{"compound": "zirconium tantalum carbide Zr₃TaC₂", "space_group": "C2/m, No. 12", "method": "r²SCAN+rVV10", "remark": "doubtful: it includes the strain energy of another functional's geometry", "configurational energy (P3̄m1 ordering taken as zero) [meV/atom]": -13.02}
{"compound": "ZrTaCSn", "space_group": "P3m1, No. 156", "system": "P3m1 ordered phase, 33% dissimilar pairs", "method": "DFT (PBEsol)", "remark": "doubtful", "configurational energy (P3̄m1 ordering taken as zero) [meV/atom]": -1.131}
{"compound": "intermetallic MnFe", "space_group": "P6mm, No. 183", "method": "HSE06 hybrid DFT", "remark": "doubtful: it includes the strain energy of another functional's geometry", "configurational energy (P3̄m1 ordering taken as zero) [meV/atom]": -1742}
{"compound": "intermetallic Pd₂AuCuSn₄", "space_group": "P312, No. 149", "method": "rev-vdW-DF2", "remark": "doubtful: it includes the strain energy of another functional's geometry", "configurational energy (P3̄m1 ordering taken as zero) [meV/atom]": 11.18}